DFT results

At the r2SCAN on r2SCAN+rVV10 geometries level, an unsupported (011) nanosheet comprising 8 cationic layers of m-HfO2 (P21/c) (with 3 HF taken up on each face per 37 Å² cell) (remark: not checked against measurements) shows a surface energy (mean of both faces, relative to the crystal and free HF at 0 K) of -0.96 J/m2, an energy relative to the bulk monoclinic (P21/c) phase and free HF at 0 K of -278.7 meV per cation and an energy change from the bare film (per HF taken up, negative if favorable) of -2.102 eV.
At the HSE06 on r2SCAN geometries level, a Zn atom (bonded to 4 O at 1.90 to 2.17 Å) in amorphous phase of In-Ga-Zn-O with 1:3:2 cation stoichiometry (defect-free, quenched sample 7) (remark: such values missed their lab check; a learned potential made the glass) shows a quadrupole coupling C_Q of ⁶⁷Zn of -29.5 MHz.
According to transition-state theory with Eckart tunneling on PW6B95-D3(BJ)//ωB97X-D3(BJ), the gas-phase insertion Al(CH3)2Cl + SiH2 → Al(SiH2Cl)(CH3)2 (remark: the same calculation in ωB97M-V missed its lab check on rates; in ωB97M-V at 300 °C it's limited by collisions, so only an upper bound; overstated, as the saddle lies below the reactants; may be far slower at low pressure) has a log10 of the rate constant in cm³ molecule⁻¹ s⁻¹ (100 °C, high-pressure limit) of -9.3, a log10 of the rate constant in cm³ molecule⁻¹ s⁻¹ (200 °C, high-pressure limit) of -9.3, a log10 of the rate constant in cm³ molecule⁻¹ s⁻¹ (300 °C, high-pressure limit) of -9.2 and a log10 of the rate constant in cm³ molecule⁻¹ s⁻¹ (400 °C, high-pressure limit) of -9.2.
At the harmonic transition-state theory on optB88-vdW//rev-vdW-DF2 level, CCHO(ads) → HCO(ads) + C(ads) on Ir(111) (remark: the same calculation in rev-vdW-DF2 missed its lab check on barriers) shows a log10 of the forward rate constant in s⁻¹ (200 °C) of 4.1, a log10 of the forward rate constant in s⁻¹ (300 °C) of 5.4, a log10 of the forward rate constant in s⁻¹ (400 °C) of 6.4 and a log10 of the backward rate constant in s⁻¹ (300 °C, per site at unit coverages) of 5.8.
At the r²SCAN level, substitutional Ru at the Al site of the Σ5 (210)[001] symmetric tilt grain boundary in CsCl-type RuAl (substituting for Al 1.0 Å from the boundary plane, one antisite atom per 1.19 nm²) (remark: not checked against measurements) shows a segregation energy from a substitutional site in bulk RuAl (negative if bound) of 0.00 eV.
According to transition-state theory on r2SCAN+rVV10 (no better than guessing on published processes), the initial uptake of tetrakis(dimethylamido)hafnium after the inhibitor (dimethylamino)trimethylsilane (100 Pa; a full layer wherever it stays) on TiN(111), with a full layer of NH in the places of the next N versus amorphous HfO2 with 6.7 OH per nm² (precursor at 10 Pa) (remark: this method missed its lab check on sticking probabilities; first steps on ideal surfaces, not a film's selectivity; one patch of a glass that a learned potential made; the limits are for a further step that takes 1 s or no time; this approach missed its lab check on selectivity; uptake on HfO2 is rough) has a lower limit of log10 of the uptake rate on NH-covered TiN over that on HfO2 (150 °C) of -2.5, a lower limit of log10 of the uptake rate on NH-covered TiN over that on HfO2 (250 °C) of -1.5, a upper limit of log10 of the uptake rate on NH-covered TiN over that on HfO2 (150 °C) of 10.5 and a upper limit of log10 of the uptake rate on NH-covered TiN over that on HfO2 (250 °C) of 9.1.
According to optB88-vdW//rev-vdW-DF2, Pt(MeCp)(CH3)3 adsorbed on Si-terminated PtSi(011) (axes b < a < c) (remark: the same calculation in rev-vdW-DF2 missed its lab check) has an adsorption energy (negative if bound) of -1.12 eV and a formation energy (against Pt(s), CH4(g) and H2(g)) of 8.63 eV.
According to RPBE ΔSCF on r2SCAN+rVV10 geometries, an I atom (bonded to Hf, and to 3 Cu of the surface; one of 2 alike) of intact adsorbed HfI4 on adsorbate-free Cu (111) facet (coverage 1.14 per nm²) (remark: its lab check passed, but had no case like this) has a core-level I 3d5/2 binding energy (from the Fermi level, calibrated to one measured line) of 619.90 eV.